DFT (r2SCAN) gives Lu2S2Te (space group Immm) a V/N of 28 Å3/atom. SevenNet-0 (machine-learned potential) gives AgCu3Ba2O4 (space group C2/m, no. 12) a V/N of 18 Å3/atom.